DFT results

compound & space group & system & functional & remark & result \\
\hline
C2 Co1 Ta2 & Immm & - & r²SCAN & - & atomic volume 10.5 A^3/atom \\
ScVIr2 & I4/mmm & - & PBE & - & total magnetic moment per atom 0.00 μ_B/atom \\
F2 Na1 & P-1 & - & r2SCAN+rVV10 & - & bulk modulus K 26 GPa \\
Nd1 P4 Rb1 Ru4 & C2/m & - & r²SCAN & - & heat of formation -0.86 eV per atom \\
In3 S5 Tl1 & C2/m & - & r2SCAN+rVV10 & - & heat of formation -0.75 eV per atom \\
Cl1 Cs2 F5 In2 & I4mm & - & r2SCAN+rVV10 & - & atomic volume 22.5 A^3/atom \\
KCrAs & P4/nmm & - & r²SCAN & - & atomic volume 25.0 A^3/atom \\
LiEuAlH6 & F-43m & - & r²SCAN & - & max. atomic moment 6.76 μB; net magnetization 0.85 T; lowest energy among non-FM spin configurations, referenced to FM 7 meV per magnetic atom \\
C3 Sc2 Ti1 & P63/mmc & non-spin-polarized & r²SCAN & - & heat of formation -0.70 eV per atom \\
Cu1 Ga1 Ni1 O4 & Imma & - & r²SCAN & the magnetic order is undecided & max. atomic moment 1.54 μB; net magnetization 0.00 T; magnitude of the spin polarisation P at the Fermi energy 0.0 %; lowest energy among non-FM spin configurations, referenced to FM -1 meV per magnetic atom \\
rubidium hexafluorotantalate(V) & Fm-3m & - & G₀W₀@r2SCAN (with r2SCAN's spin-orbit coupling added) & - & minimum vertical band gap from one-shot GW with spin-orbit coupling 11.83 eV; calculated ΔE_g (direct minus fundamental, SOC-corrected G0W0) 0.00 eV \\
Ga2 In1 Y2 & P4/mbm & - & r²SCAN & - & ρ 6.27 g cm⁻³; decomposition energy (negative if stable) -29 meV atom⁻¹; atomization energy per atom 4.01 eV per atom; DOS(E_F) 0.58 per eV per atom \\